Simulation summary

interstitial C at the asymmetric 52.2° grain boundary (3 -4 0)/(2 -11 10) (Σ75) in fcc Cu, site ranked 64 of 70 from the most stable by a learned potential, 1.04 solute atoms per nm² | r2SCAN meta-GGA (remark: may depend on the cell's size) | minimum C–Cu separation: 1.93 Å | Bader charge on the carbon solute: -0.97 e | Voronoi cell volume of the C solute: 8.0 Å3